Computed values

We ran HSE on Ir_{Hf} in m-HfO2 (net spin 3 μB at charge +2 and 2 μB at charge +1, in a metastable form at charge +1) (remark: the spin is unsure; such values missed their lab check) and found that its 0 K emission peak width (FWHM) for capture of a CBM electron by the +2 charge state is 0.47 eV. We ran LDA on anatase TiO2 with 1 Ti replaced by Zr in a supercell of 8 formula units ((001) film at +2% biaxial strain, space group P2, the ideal anatase cell's axes a ≤ b) (remark: the same calculation in PBEsol on the r2SCAN+rVV10 structure missed its lab check) and found that its aa component of the electronic dielectric tensor is 6.52, its high-frequency dielectric constant along b is 6.52 and its optical-frequency dielectric constant for E ∥ c is 6.05. When O_{i} in alpha-quartz SiO2 in P3221, No. 154 (charge +1, C1 symmetry) is calculated with r²SCAN, the bond length r(O–O) in the defect center is 1.332 Å and the net integrated spin magnetization is 1 μB. When N2 adsorbed on bare θ-TaN(0001), ending in Ta (coverage 1.12 per nm², intact) is calculated with r2SCAN+rVV10 (remark: the surface is metastable, as it has a lower form), the adsorbate charge state from Bader charge analysis (net charge, electron gain negative) is -1.90 e and the adsorbate-induced work function change is -0.11 eV. When an interstitial O2 molecule in amorphous In-Ga-Zn oxide (In:Ga:Zn = 4:1:1) (at a site beside a void where it rests at charge 0 as a triplet O2 molecule, with O bonded to no metal, and O bonded to no metal) is calculated with DD-PBE0 (remark: a learned potential made the glass; not checked against measurements, and a related check on crystals missed; one site in one model), the effective correlation energy U_eff is -0.29 eV. When an ordered monolayer of the phosphonic acid C2H7O3P (R-PO(OH)2 → RPO3H* + ½ H2, R = ethyl) on bare Cu(111) (3.64 molecules per nm², 1 per cell) is calculated with rev-vdW-DF2 (remark: this kind of calculation missed its lab check), the film thickness from the topmost atom of the uncoated substrate to the topmost atom of the monolayer, ignoring hydrogen is 4.5 Å. When the dissociation of BH(OH)2 into B(OH)2 and H in the gas phase is calculated with CCSD(T)//ωB97X-D3(BJ) (remark: not checked against measurements), the bond dissociation energy D_0 is 4.53 eV. We ran PBE0-D3(BJ)//ωB97X-D3(BJ) on the gas-phase dissociation PCl2(NEtMe) → PCl(NEtMe) + Cl (remark: not checked against measurements) and found that its bond dissociation energy D_0 is 3.48 eV. We ran LAK on r2SCAN geometries on an O atom (bonded to 4 In; 3.55 Å from the defect) at interstitial H (charge +1; as a hydroxyl; nearest metals In at 2.6 Å, In at 2.6 Å, In at 2.9 Å, In at 3.2 Å and Ga at 3.4 Å) in amorphous In-Ga oxide (In:Ga = 2:1) (remark: such values missed their lab check; a learned potential made the glass) and found that its ¹⁷O QCC (C_Q) is -1.89 MHz. When F_{As} in GaAs (charge +2, F relaxed off the site, no free-carrier scattering, 1e20 defects/cm³) is calculated with PBEsol (partly with r2SCAN force constants) + T-matrix and Boltzmann transport (remark: the same calculation in r2SCAN missed its lab check on dopants that give free carriers; the defect's scattering is probably a little low), the κ_L at 200 K is 19.9 W m-1 K-1, the κ_L at 400 K is 12.3 W m-1 K-1 and the κ_L at 600 K is 9.03 W m-1 K-1. We ran PBEsol on HSE06 geometries on the N_{Si}–Sn_{Si} pair in Si (charge 0, spin 1/2, about C3v symmetry, nucleus: Si with 4 Si at 2.35 to 2.37 Å, 7.63 Å from the atom with the most spin, mean of 3 alike) (remark: rough, as it's sensitive to the k-mesh; the isotropic part lacks core polarization) and found that its isotropic HFCC of ²⁹Si is -12.9 MHz and its b(²⁹Si) (A∥ = a + 2b) is -0.50 MHz. When an N atom (bonded to 1 H at 1.01 Å and 2 Si at 1.69 Å; 1.5 Å into the amorphous Si3N4 from the interface) in a stack of Si3N4 on GaN(1-100) is calculated with r2SCAN ΔSCF on HSE06 geometries (remark: atoms' shifts narrowly missed their lab check; one small model of the interface; includes this model's interface dipole), the N 1s binding energy shift relative to the average inside the GaN layer is -0.12 eV. When the 8-formula-unit SrHfO3 perovskite supercell with 4 Ba substituted for Sr (one quasi-random cell, stress-free, space group Pmm2) is calculated with r2SCAN+rVV10 (remark: not checked against measurements), the effective CN of Ba atoms is 10.8, the maximum atomic displacement of Ba relative to its ideal position is 0.06 Å, the mean Hf–X distance (X = bonded atom) is 2.079 Å, the shortest nearest-neighbour bond length at Hf sites is 2.060 Å, the effective CN of Hf atoms is 6 and the maximum atomic displacement of Hf relative to its ideal position is 0.03 Å. When hexagonal Pd2Si in P-62m, No. 189 (r2SCAN structure) is calculated with LAK, the ballistic conductance per unit area across the (0001) plane is 0.486 ×10¹⁵ S/m², the ballistic conductance per unit area across the (10-10) plane is 0.368 ×10¹⁵ S/m², the ballistic conductance per unit area across the (11-20) plane is 0.377 ×10¹⁵ S/m² and the ballistic conductance per unit area across the (10-11) plane is 0.448 ×10¹⁵ S/m². When the dissociation of WF2Cl into WFCl and F in the gas phase is calculated with r2SCAN-D4//ωB97X-D3(BJ) (remark: not checked against measurements; a ground state's spin is unsure), the bond dissociation energy D_0 is 5.99 eV. We ran LAK on r2SCAN geometries on an O atom (bonded to 1 Ga and 2 Zn; 3.91 Å from the defect) at an O vacancy holding two H (charge 0; as two H on metals; the missing O was bonded to 1 Ga and 3 Zn; nearest metals Zn at 1.6 Å, Ga at 1.9 Å, Zn at 1.9 Å, Zn at 3.0 Å and Zn at 3.2 Å) in amorphous oxide of Ga and Zn in the atomic ratio 1:2 (remark: such values missed their lab check; a learned potential made the glass) and found that its ¹⁷O QCC (C_Q) is 4.08 MHz. We ran r2SCAN+rVV10 on a surface Zn atom (bonded to 4 O; 1.3 Å below the adsorbate-free surface's top heavy atom; one of 3 alike) beside the adsorbed product of the step O-ZnEt* + O3 → O-Zn(CH2CH2-OOOH)* (earlier: ZnEt2 binds at O-H and loses Et as C2H6) on hydroxylated wurtzite ZnO(0001), with 5.6 bridging OH per nm² (coverage 0.92 per nm²) (remark: the slab has an unscreened polarization field; the product may have lower forms) and found that its d_min(Zn–O) is 1.98 Å and its longest Zn–O bond length is 2.02 Å. When wz-AlN:Ca,Si with 8.33% Ca and 8.33% Si as percentages of all cation sites ((0001) film at +3% biaxial strain, one quasi-random Al40Ca4Si4N48 cell, single domain) is calculated with GGA-PBEsol (remark: not checked against measurements), the e33 piezoelectric coefficient is 2.24 C m⁻², the e31 piezoelectric coefficient is -0.44 C m⁻², the e15 piezoelectric coefficient is -0.17 C m⁻² and the effective piezoelectric stress coefficient e31,f of a clamped film is -1.45 C m⁻². We ran rev-vdW-DF2 on iPr-dad adsorbed on Co/Si-terminated CoSi(100) (iPr-dad: 1,4-diisopropyl-1,4-diazabutadiene) and found that its nearest-neighbour N_ads–Si_surf distance is 1.80 Å, its nearest-neighbour C_ads–Co_surf distance is 2.00 Å, its nearest-neighbour C_ads–Si_surf distance is 2.42 Å, its nearest-neighbour N_ads–Co_surf distance is 2.02 Å, its longest intra-adsorbate C-C bond length is 1.53 Å and its longest C–N bond in the adsorbed species is 1.49 Å. We ran rev-vdW-DF2 on PtO2* dissociation to PtO* + O* at the (111) surface of platinum (remark: this method missed its lab check) and found that its E_a from the adsorbed reactant is 1.10 eV and its apparent activation energy relative to the gas-phase reactant is -1.90 eV. We ran r²SCAN on Mn-decorated Σ11 (113)[1-10] STGB of FCC Ir (substituting for Ir, 8.16 solute atoms per nm²) and found that its nearest-neighbor Mn-Ir distance (shortest) is 2.52 Å, its minimum Mn–Mn separation is 2.72 Å, its Bader charge on the manganese solute is 0.92 e, its increase in normal expansion over the pure, solute-free grain boundary is -0.07 Å and its local magnetic moment on the Mn solute is 3.52 μB. We ran r2SCAN on r2SCAN+rVV10 geometries on reacted EtSH (split into C2H5S (on Zr) and H (on O)) on hydroxylated monoclinic ZrO2(-111), with 4.5 bridging OH per nm² (coverage 0.75 per nm²) (remark: other products may be lower) and found that its ΔVL on adsorption with respect to the adsorbate-free substrate is 0.07 eV. We ran rev-vdW-DF2 on the reaction CH3CH* → CH2CH* + H* on Al/Sc-terminated Al3Sc(111) and found that its length of the breaking C-H bond in the transition state is 1.71 Å, its ν_imag of the transition state (magnitude, slab frozen) is 953 cm^-1, its net Bader charge of the adsorbate at the transition state is -1.73 e and its ΔE_ZPE‡ for the forward reaction is -0.19 eV. We ran scalar-relativistic MP2 on the Ar + Pb system (two neutral atoms in free space) (lowest electronic state found, relative to the separate atoms) (remark: not checked against measurements; lacks spin-orbit coupling, which matters here) and found that its interaction potential at an internuclear distance of 2.8 Å is 0.081 eV and its interaction potential at an internuclear distance of 3 Å is -0.026 eV. We ran r2SCAN+rVV10 with PBEsol's Born charges and ε∞ on the Ruddlesden–Popper (RP) compound Sr2TiO4 ((001) film clamped to the lattice of SrVO3, space group I4/mmm, the ideal Ruddlesden-Popper cell's axes a ≤ b, single domain at 0 K and fixed strain) (remark: this method missed its lab check) and found that its large-signal out-of-plane permittivity over ±1 MV/cm is 20.8, its out-of-plane induced polarization at 1 MV/cm is 1.76 μC/cm² and its out-of-plane W_st at 1 MV/cm is 0.88 J/cm³. When the reaction Zn(C2H5)(acac)* → Zn(acac)* + C2H5* on Ru(0001) (acac: acetylacetonate) is calculated with RPBE//rev-vdW-DF2, the E_a from the adsorbed reactant is 0.36 eV and the apparent activation energy relative to the gas-phase reactant is 0.41 eV. When the Li + Ca system (two neutral atoms in free space) (lowest electronic state found, spin-unrestricted) is calculated with scalar-relativistic Hartree-Fock (remark: unlike r2SCAN's), the excess of α over β electrons at an interatomic distance of 0.7 Å is 1, the excess of α over β electrons at an interatomic distance of 1.1 Å is 1, the excess of α over β electrons at an interatomic distance of 1.2 Å is 1, the excess of α over β electrons at an interatomic distance of 1.3 Å is 1, the excess of α over β electrons at an interatomic distance of 1.4 Å is 1 and the excess of α over β electrons at an interatomic distance of 1.5 Å is 1. We ran ωB97X-D3(BJ) on gaseous MnMe(CO) (name: carbonyl(methyl)manganese) (remark: a structure keeps a stray imaginary mode) and found that its smallest manganese–carbon internuclear separation (central atom to ligand) is 1.954 Å, its maximum centre-to-ligand Mn–C distance is 2.061 Å and its C–Mn–C angle is 179 deg. We ran r²SCAN on an In atom (bonded to 5 O; 2.70 Å from the defect) at interstitial H (charge -1; as a hydroxyl; nearest metals In at 2.6 Å, Zn at 2.7 Å, In at 2.7 Å, In at 2.7 Å and In at 2.8 Å) in amorphous In-Ga-Zn oxide (In:Ga:Zn = 2:1:2) (remark: such values missed their lab check, which had only other elements; a learned potential made the glass; it may ionize in a larger cell; metals trap two of the electrons, and in HSE06 such forms are almost never as stable as charge +1; includes a lasting rearrangement of the glass) and found that its ¹¹⁵In nuclear quadrupole coupling constant (C_Q) is 298 MHz and its EFG asymmetry parameter η is 0.14. We ran r2SCAN-D4//PBE0-D3(BJ) on the gas-phase reaction ZnH(OiPr) → ZnH + OiPr (remark: not checked against measurements) and found that its bond dissociation enthalpy at 298 K is 355.2 kJ mol⁻¹. When a rutile (001) TiO2/SnO2 SL (7 and 1 cation planes in turn, stress-free, space group Pmna, the ideal rutile cell's axes a ≤ b) is calculated with r2SCAN+rVV10 (remark: not checked against measurements), the length of lattice vector a is 4.608 Å, the b-axis length is 4.608 Å, the c-axis length is 2.984 Å, the formula unit volume V_fu is 31.69 Å^3 and the largest absolute difference between a cell angle and 90° is 0.2 deg. We ran RPBE//rev-vdW-DF2 on CH3CH* dissociation to CH3C* + H* at the (111) surface of nickel (remark: not checked against measurements) and found that its surface reaction energy ΔE, each adsorbate in its own cell is -0.59 eV.